First-principles data

Within r2SCAN+rVV10, CH3SnNO (Pnma) is found to have a hole mass (harmonic mean over directions) of 4.140 m_e.
Within DFT (r2SCAN), K2Au2ZrTe4 (C222) is found to have a median energy of the optical transitions of 3.440 eV.
Mg2As2O7 (P-1) was studied in rSCAN, where its energy of formation equals -2.1 eV/atom.
Within DFT (PBEsol), Pt2NiAl3 (Fmmm) is found to have a volume of 16 Å³/atom.
Ti2V3Fe (R-3m) was studied in HSEsol, where its lowest optical phonon at the zone centre (negative if imaginary) equals 161.2 cm⁻¹.
LaEuAg2Cu2Ge4 (C222) was studied in HSEsol, where its net moment equals 0.7 μB/atom.
MnGeSe4 (C2/m) (antiferromagnetic order between adjacent (001) planes) was studied in r2SCAN+rVV10, where its volume equals 22 Å³/atom.
Within DFT (r2SCAN), CaIn2Se4 (P-42m) is found to have an elastic constant C33 of 36.83 GPa, an elastic constant C44 of 4.07 GPa and a Poisson's ratio (Hill average) of 0.391.
Co3Fe5 (Pmm2) was studied in DFT (PBEsol) (remark: doubtful: it relaxed to a cell whose proportions differ from the given one's by over 8%), where its net moment equals 0.5 μB/atom.
Within DFT (r2SCAN), Pt2Cu3Au3 (P2/m) (P2/m ordering, 67% unlike pairs) is found to have an energy of formation of -0.1 eV/atom.
Sn3Si3N8 (C2) was studied in hybrid DFT (HSE06) (remark: doubtful: two programs disagree under PBEsol), where its energy of formation equals -0.4 eV/atom.
Within MACE-MPA-0 (machine-learned potential), Ga2Al4N3As3 (P3m1) is found to have a volume of 17 Å³/atom.